Calculated properties

We ran rev-vdW-DF2 on the reaction Ru(CH2CHCHCH2)(PhEt)* → Ru(cyclo[C(CHCH3)CHCHCHCHCH])(CH2CHCHCH2)* + H* on Ru(0001) precovered with 7.5 NH per nm² (1.59 nm² cell, PhEt: ethylbenzene) (remark: the layer has a lower arrangement that the search missed) and found that its TS imaginary mode frequency with a frozen slab (absolute value) is 653 cm^-1, its net charge on the adsorbate at the saddle point (Bader partitioning) is -0.63 e and its zero-point energy correction to the forward activation energy is -0.12 eV.